Simulation summary

We ran r²SCAN on a Ga atom (bonded to 5 O; 4.00 Å from the defect) at interstitial H (charge -1; as a hydroxyl; nearest metals Ga at 2.4 Å, In at 2.5 Å, In at 2.8 Å, In at 3.0 Å and In at 3.6 Å) in amorphous oxide with a metal composition of In:Ga:Zn = 3:2:1 (remark: not checked against measurements; a learned potential made the glass; it may ionize in a larger cell; metals trap two of the electrons, and in HSE06 such forms are almost never as stable as charge +1; without the cell's charged background, about 0.2 eV higher per unit of positive charge; with the core hole its sign may differ) and found that its initial-state Ga 1s core-level binding energy shift relative to the Ga average in the defect-free film is -0.26 eV and its ΔEB(Ga 1s, initial state) with respect to the same site in the defect-free cell is -0.36 eV.
We ran r²SCAN on a Ga atom (bonded to 4 O; 3.85 Å from the defect) at interstitial H (charge +1; as a hydroxyl; nearest metals Zn at 2.3 Å, Ga at 2.4 Å, Zn at 2.8 Å, Ga at 3.0 Å and Ga at 3.1 Å) in a-GaZnO (Ga:Zn = 2:1) (remark: not checked against measurements; a learned potential made the glass; without the cell's charged background, about 0.2 eV higher per unit of positive charge; with the core hole its sign may differ) and found that its initial-state Ga 1s core-level binding energy shift relative to the Ga average in the defect-free film is -0.35 eV and its ΔEB(Ga 1s, initial state) with respect to the same site in the defect-free cell is 0.02 eV.
When a Ga atom (bonded to 4 O and 1 H; to 4 O without the defect; 1.76 Å from the defect) at an O vacancy holding two H (charge +2; as one H on metal and a hydroxyl; the missing O was bonded to 3 Ga; nearest metals Ga at 1.8 Å, Ga at 1.8 Å, Ga at 2.3 Å, Ga at 2.9 Å and Ga at 3.3 Å) in amorphous Ga2O3 is calculated with r²SCAN (remark: not checked against measurements; a learned potential made the glass; without the cell's charged background, about 0.2 eV higher per unit of positive charge; with the core hole its sign may differ), the initial-state Ga 1s core-level binding energy shift relative to the Ga average in the defect-free film is 0.49 eV and the ΔEB(Ga 1s, initial state) with respect to the same site in the defect-free cell is 0.55 eV.
When a Ga atom (bonded to 5 O; 3.91 Å from the defect) at an O vacancy with one H 2.2 Å away (charge -1; as H on metal; the missing O was bonded to 2 Ga and 1 Zn; the metals nearest to the vacant site are Ga at 1.6 Å, Ga at 1.7 Å, Zn at 2.4 Å, Ga at 3.0 Å and Ga at 3.1 Å) in amorphous Ga-Zn oxide (Ga:Zn = 5:1) is calculated with r²SCAN (remark: not checked against measurements; a learned potential made the glass; metals trap two of the electrons; without the cell's charged background, about 0.2 eV higher per unit of positive charge; with the core hole its sign may differ), the initial-state Ga 1s core-level binding energy shift relative to the Ga average in the defect-free film is 0.19 eV and the ΔEB(Ga 1s, initial state) with respect to the same site in the defect-free cell is 0.03 eV.
When a Ga atom (bonded to 4 O and 1 H; to 4 O without the defect; 1.79 Å from the defect) at an O vacancy with one H 2.5 Å away (charge -1; as H on metal; the missing O was bonded to 1 Ga and 3 Zn; the metals nearest to the vacant site are Ga at 1.6 Å, Zn at 1.6 Å, Zn at 1.7 Å, Zn at 2.5 Å and Ga at 3.2 Å) in amorphous Ga-Zn oxide (Ga:Zn = 1:5) is calculated with r²SCAN (remark: not checked against measurements; a learned potential made the glass; metals trap two of the electrons, and in HSE06 such forms are almost never as stable as charge +1; without the cell's charged background, about 0.2 eV higher per unit of positive charge; with the core hole its sign may differ), the initial-state Ga 1s core-level binding energy shift relative to the Ga average in the defect-free film is -0.03 eV and the ΔEB(Ga 1s, initial state) with respect to the same site in the defect-free cell is 0.03 eV.
When a Ga atom (bonded to 4 O; 3.78 Å from the defect) at an O vacancy holding two H (charge +2; as one H on metal and a hydroxyl; the missing O was bonded to 4 Zn; nearest metals Zn at 1.8 Å, Zn at 1.9 Å, Zn at 2.1 Å, Zn at 2.4 Å and Zn at 3.4 Å) in amorphous Ga-Zn oxide (Ga:Zn = 1:2) is calculated with r²SCAN (remark: not checked against measurements; a learned potential made the glass; without the cell's charged background, about 0.2 eV higher per unit of positive charge; with the core hole its sign may differ), the initial-state Ga 1s core-level binding energy shift relative to the Ga average in the defect-free film is -0.31 eV and the ΔEB(Ga 1s, initial state) with respect to the same site in the defect-free cell is -0.28 eV.
When a Ga atom (bonded to 4 O; 4.00 Å from the defect) at an O vacancy (charge +2; the missing O was bonded to 1 In and 2 Ga; nearest metals Ga at 2.1 Å, Ga at 2.3 Å, In at 2.4 Å, Ga at 3.1 Å and Ga at 3.2 Å) in amorphous In-Ga oxide (In:Ga = 1:5) is calculated with r²SCAN (remark: not checked against measurements; a learned potential made the glass; includes a lasting rearrangement of the glass; without the cell's charged background, about 0.2 eV higher per unit of positive charge; with the core hole its sign may differ), the initial-state Ga 1s core-level binding energy shift relative to the Ga average in the defect-free film is 0.07 eV and the ΔEB(Ga 1s, initial state) with respect to the same site in the defect-free cell is -0.09 eV.
When a Ga atom (bonded to 4 O; 2.74 Å from the defect) at interstitial H (charge -1; as a hydroxyl; nearest metals Zn at 2.3 Å, Zn at 2.5 Å, Ga at 2.6 Å, Ga at 2.6 Å and Zn at 2.7 Å) in amorphous oxide with a metal composition of In:Ga:Zn = 1:3:6 is calculated with r²SCAN (remark: not checked against measurements; a learned potential made the glass; it may ionize in a larger cell; metals trap two of the electrons, and in HSE06 such forms are almost never as stable as charge +1; without the cell's charged background, about 0.2 eV higher per unit of positive charge; with the core hole its sign may differ), the initial-state Ga 1s core-level binding energy shift relative to the Ga average in the defect-free film is -0.18 eV and the ΔEB(Ga 1s, initial state) with respect to the same site in the defect-free cell is 0.02 eV.
We ran r²SCAN on a Ga atom (bonded to 4 O; 3.72 Å from the defect) at interstitial H (charge -1; as a hydroxyl; nearest metals In at 2.4 Å, Ga at 2.5 Å, Ga at 2.7 Å, In at 2.8 Å and In at 2.8 Å) in amorphous oxide with a metal composition of In:Ga:Zn = 1:4:1 (remark: not checked against measurements; a learned potential made the glass; metals trap two of the electrons, and in HSE06 such forms are almost never as stable as charge +1; includes a lasting rearrangement of the glass; without the cell's charged background, about 0.2 eV higher per unit of positive charge; with the core hole its sign may differ) and found that its initial-state Ga 1s core-level binding energy shift relative to the Ga average in the defect-free film is 0.34 eV and its ΔEB(Ga 1s, initial state) with respect to the same site in the defect-free cell is 0.09 eV.
We ran r²SCAN on a Ga atom (bonded to 4 O; 3.85 Å from the defect) at an O vacancy (charge +2; the missing O was bonded to 3 In; nearest metals In at 2.5 Å, In at 2.6 Å, In at 3.0 Å, Zn at 3.2 Å and Zn at 3.4 Å) in amorphous oxide with a metal composition of In:Ga:Zn = 3:1:2 (remark: not checked against measurements; a learned potential made the glass; without the cell's charged background, about 0.2 eV higher per unit of positive charge; with the core hole its sign may differ) and found that its initial-state Ga 1s core-level binding energy shift relative to the Ga average in the defect-free film is 0.38 eV and its ΔEB(Ga 1s, initial state) with respect to the same site in the defect-free cell is -0.03 eV.
We ran r²SCAN on a Ga atom (bonded to 4 O; 3.90 Å from the defect) at an O vacancy holding two H (charge +2; as one H on metal and a hydroxyl; the missing O was bonded to 1 Ga and 3 Zn; nearest metals Zn at 1.8 Å, Zn at 1.9 Å, Ga at 2.2 Å, Zn at 2.9 Å and Ga at 3.3 Å) in amorphous In-Ga-Zn oxide (In:Ga:Zn = 1:3:2) (remark: not checked against measurements; a learned potential made the glass; without the cell's charged background, about 0.2 eV higher per unit of positive charge; with the core hole its sign may differ) and found that its initial-state Ga 1s core-level binding energy shift relative to the Ga average in the defect-free film is -0.19 eV and its ΔEB(Ga 1s, initial state) with respect to the same site in the defect-free cell is -0.10 eV.
We ran r²SCAN on a Ga atom (bonded to 4 O; 3.60 Å from the defect) at an O vacancy (charge +2; the missing O was bonded to 2 In and 2 Zn; nearest metals Zn at 2.2 Å, Zn at 2.2 Å, Ga at 2.7 Å, In at 2.8 Å and In at 2.9 Å) in amorphous oxide with a metal composition of In:Ga:Zn = 1:1:4 (remark: not checked against measurements; a learned potential made the glass; without the cell's charged background, about 0.2 eV higher per unit of positive charge; with the core hole its sign may differ) and found that its initial-state Ga 1s core-level binding energy shift relative to the Ga average in the defect-free film is 0.16 eV and its ΔEB(Ga 1s, initial state) with respect to the same site in the defect-free cell is -0.02 eV.
When a Ga atom (bonded to 4 O; to 5 O without the defect; 2.83 Å from the defect) at an O vacancy with one H 3.9 Å away (charge -1; as H on metal; the missing O was bonded to 3 Ga; the metals nearest to the vacant site are Ga at 1.3 Å, Ga at 1.5 Å, Zn at 1.8 Å, Zn at 3.2 Å and Zn at 3.3 Å) in amorphous Ga-Zn oxide (Ga:Zn = 1:1) is calculated with r²SCAN (remark: not checked against measurements; a learned potential made the glass; metals trap two of the electrons; without the cell's charged background, about 0.2 eV higher per unit of positive charge; with the core hole its sign may differ), the initial-state Ga 1s core-level binding energy shift relative to the Ga average in the defect-free film is -0.21 eV and the ΔEB(Ga 1s, initial state) with respect to the same site in the defect-free cell is -0.37 eV.
When a Ga atom (bonded to 4 O; 3.65 Å from the defect) at an O vacancy (charge +2; the missing O was bonded to 3 In and 1 Ga; nearest metals In at 2.4 Å, In at 2.4 Å, In at 2.5 Å, Ga at 2.6 Å and Ga at 2.6 Å) in amorphous oxide with a metal composition of In:Ga:Zn = 2:3:1 is calculated with r²SCAN (remark: not checked against measurements; a learned potential made the glass; includes a lasting rearrangement of the glass; without the cell's charged background, about 0.2 eV higher per unit of positive charge; with the core hole its sign may differ), the initial-state Ga 1s core-level binding energy shift relative to the Ga average in the defect-free film is 0.20 eV and the ΔEB(Ga 1s, initial state) with respect to the same site in the defect-free cell is -0.19 eV.
We ran r²SCAN on a Ga atom (neighbours O at 1.79, 1.86, 1.87 and 1.91 Å; nearest metal Ga at 3.20 Å; 2.1 Å from the defect) at an O vacancy (charge +2; the missing O was bonded to 3 Ga; nearest metals Ga at 1.9 Å, Ga at 2.1 Å, Ga at 2.4 Å, Ga at 3.1 Å and In at 3.3 Å) in a-InGaO (In:Ga = 1:2) (remark: not checked against measurements; a learned potential made the glass; without the cell's charged background, about 0.2 eV higher per unit of positive charge; with the core hole its sign may differ) and found that its initial-state Ga 1s core-level binding energy shift relative to the Ga average in the defect-free film is 0.16 eV and its ΔEB(Ga 1s, initial state) with respect to the same site in the defect-free cell is 0.54 eV.
We ran r²SCAN on a Ga atom (bonded to 4 O; 3.88 Å from the defect) at interstitial H (charge +1; as a hydroxyl; nearest metals In at 2.7 Å, In at 2.7 Å, In at 2.8 Å, Ga at 3.0 Å and Ga at 3.4 Å) in a-InGaO (In:Ga = 1:1) (remark: not checked against measurements; a learned potential made the glass; without the cell's charged background, about 0.2 eV higher per unit of positive charge; with the core hole its sign may differ) and found that its initial-state Ga 1s core-level binding energy shift relative to the Ga average in the defect-free film is 0.56 eV and its ΔEB(Ga 1s, initial state) with respect to the same site in the defect-free cell is 0.09 eV.